Calculated properties

Formula & Case & Method & Remark & Result \\
\hline
hydroxylated wurtzite ZnO(0001) surface with a bridging OH density of 5.6 nm⁻² & reaction O-H* + SiMe3(NMe2) → O-SiMe3* + HNMe2 (first ligand exchange), surface cell area 1.08 nm² & r²SCAN+rVV10 & the polar slab has an unscreened field & Bader charge of the reacting O atom at the transition state -1.46 e; Bader charge of the reacting H atom at the transition state 0.61 e; Bader charge of the reacting Si atom at the transition state 3.01 e; Bader charge of the reacting N atom at the transition state -1.21 e \\
α-cristobalite SiO$_{2}$(101) with single silanols (one OH per surface Si) at 4.9 per nm² & reaction O-H* + AlMe3 → O-AlMe2* + CH4 (first ligand exchange), surface cell area 1.63 nm² & r²SCAN+rVV10 & - & Bader charge of the reacting O atom at the transition state -1.57 e; Bader charge of the reacting H atom at the transition state 0.54 e; Bader charge of the reacting Al atom at the transition state 2.43 e; Bader charge of the reacting C atom at the transition state -0.68 e \\
OH-terminated amorphous TiO$_{2}$ (4.1 OH nm⁻²) & reaction MoCp2H2 → MoH(C5H5)2* + H* (MoCp2H2 = bis(cyclopentadienyl)dihydridomolybdenum), 1.46 nm² surface unit cell & r²SCAN+rVV10 & one patch of a glass that a learned potential made & Bader charge of the reacting O atom at the transition state -1.16 e; Bader charge of the reacting Ti atom at the transition state 2.24 e; Bader charge of the reacting Mo atom at the transition state 1.46 e; Bader charge of the reacting H atom at the transition state -0.41 e \\
Cu$_{2}$O(100) with bridging OH at an areal density of 5.6/nm², standing in for copper's native oxide & reaction O-H* + HfCl4 → O-HfCl3* + HCl at a full inhibitor layer of acetic acid (bound by AcOH + OH* → C2H3O2* + H2O; 5.6 per nm²), less one molecule per cell,, 1.43 nm² surface unit cell & r²SCAN+rVV10 & an unconfirmed saddle & Bader charge of the reacting O atom at the transition state -1.22 e; Bader charge of the reacting H atom at the transition state 0.45 e; Bader charge of the reacting Hf atom at the transition state 2.54 e; Bader charge of the reacting Cl atom at the transition state -0.52 e \\
amorphous Si$_{3}$N$_{4}$ surface with 4.3 NH$_{2}$ nm⁻² and 4.3 NH nm⁻² & reaction [C5HF6O2]* + Ru(tmm)(CO)3 → [C5HF6O2]Ru(tmm)(CO)2* + CO (Ru(tmm)(CO)3 = tricarbonyl(trimethylenemethane)ruthenium) at a full inhibitor layer of hexafluoroacetylacetone (enol) (bound by Hhfac + NH2* → C5HO2F6* + NH3; 1.7 per nm²), less one molecule per cell,, 1.16 nm² surface unit cell & r²SCAN+rVV10 & one patch of a glass that a learned potential made; the slab has a lower form & Bader charge of the reacting O atom at the transition state -1.17 e; Bader charge of the reacting Ru atom at the transition state 0.88 e; Bader charge of the reacting C atom at the transition state 1.16 e \\
OH-terminated amorphous HfO$_{2}$ (6.7 OH nm⁻²) & reaction O-[C3H9Si]* + HfCpCl3 → O-Hf(C5H5)Cl2* + [C3H9Si]Cl (HfCpCl3 = trichloro(cyclopentadienyl)hafnium) at a full inhibitor layer of (dimethylamino)trimethylsilane (bound by SiMe3(NMe2) + H* → SiC3H9* + C2H7N; 2.5 per nm²), less one molecule per cell,, 1.19 nm² surface unit cell & r²SCAN+rVV10 & one patch of a glass that a learned potential made & Bader charge of the reacting O atom at the transition state -1.38 e; Bader charge of the reacting Si atom at the transition state 2.87 e; Bader charge of the reacting Hf atom at the transition state 2.40 e; Bader charge of the reacting Cl atom at the transition state -0.70 e \\
OH-terminated amorphous Al$_{2}$O$_{3}$ (7.2 OH nm⁻²) & reaction Ta(NMe2)5 → Ta(NMe2)4* + NMe2* (Ta(NMe2)5 = pentakis(dimethylamido)tantalum), 1.11 nm² surface unit cell & r²SCAN+rVV10 & crowded by its periodic images; one patch of a glass that a learned potential made; other bonds change too; the slab has a lower form & Bader charge of the reacting O atom at the transition state -1.59 e; Bader charge of the reacting Al atom at the transition state 2.57 e; Bader charge of the reacting Ta atom at the transition state 2.72 e; Bader charge of the reacting N atom at the transition state -1.40 e \\
hydroxylated m-ZrO$_{2}$($\bar{1}$11) slab carrying 4.5 bridging OH per nm² & reaction C3H9Si* + H2 → C3H10Si + H* at a full inhibitor layer of (dimethylamino)trimethylsilane (bound by SiMe3(NMe2) + H* → SiC3H9* + C2H7N; 3.0 per nm²), 1.33 nm² surface unit cell & r²SCAN+rVV10 & - & Bader charge of the reacting O atom at the transition state -1.45 e; Bader charge of the reacting Si atom at the transition state 2.99 e \\
Ir(111) with a terrace O density of 1.0 per nm² & etch step *Ir + *O → IrO(g) (the Ir is an adatom, and takes O from the terrace), surface unit cell of 1.02 nm² & r²SCAN+rVV10 & - & Bader charge of the reacting O atom at the transition state -0.81 e \\
amorphous MoO$_{3}$ with 4.1 × 10¹⁴ OH/cm² (model of Mo native oxide) & reaction MoCl5 → MoCl4* + Cl* at a full inhibitor layer of 3-hexyne (bound by hexyne + H* → C6H11*; 2.7 per nm²), less one molecule per cell,, 1.46 nm² surface unit cell & r²SCAN+rVV10 & one patch of a glass that a learned potential made & Bader charge of the reacting O atom at the transition state -0.94 e; Bader charge of the reacting Cl atom at the transition state -0.55 e \\
Re(0001) with a terrace O density of 8.6 per nm² & etch step *ReO + *O → ReO2(g) (the Re is an adatom, and takes O from the terrace), surface unit cell of 1.05 nm² & r²SCAN+rVV10 & - & Bader charge of the reacting O atom at the transition state -1.06 e \\
OH-terminated amorphous Ta$_{2}$O$_{5}$ (4.7 OH nm⁻²) & reaction Ru(tmm)(CO)3 → Ru(tmm)(CO)2* + CO (Ru(tmm)(CO)3 = tricarbonyl(trimethylenemethane)ruthenium), 1.27 nm² surface unit cell & r²SCAN+rVV10 & one patch of a glass that a learned potential made; the slab has a lower form & Bader charge of the reacting O atom at the transition state -1.23 e; Bader charge of the reacting Ru atom at the transition state 0.92 e; Bader charge of the reacting C atom at the transition state 1.15 e \\